Simulation summary

Formula  Space group  Case  Functional  Remark  Mean atomic volume [Å³/atom]
monoclinic ZnN2  C2/m  -  PBEsol+U  -  13.3
Mn3CoNi2  Pmmm  -  PET-OMat-S (machine-learned potential)  not the ground state  10.8
orthorhombic TaPd2Al  Cmmm  -  DFT (r2SCAN)  -  15.1
rhombohedral Al3B4N7  R3m  at 10 GPa  DFT (PBEsol)  -  7.6
monoclinic SnH4  C2/c  -  optPBE-vdW  -  16.6
ScPdCu2Ni2  Imm2  -  r2SCAN+rVV10  -  12.8
orthorhombic Y2Co2In  Immm  -  DFT (r2SCAN)  -  20.6
rhombohedral Hf2ZnN  R-3m  -1.2% biaxial strain in the (0001) plane  MS-B86bl  -  15.1
orthorhombic RbBa2TaO5  Immm  -  mBEEF  -  17.9
tetragonal Mn2IrGe  P4/mmm  -  PET-OMat-S (machine-learned potential)  -  13.4
tetragonal MgIrCu2  P4/mmm  -  PET-OMat-S (machine-learned potential)  -  13.6
rhombohedral TeS2  R-3m  -3% biaxial strain in the (0001) plane  r2SCAN+D3(BJ)  -  23.9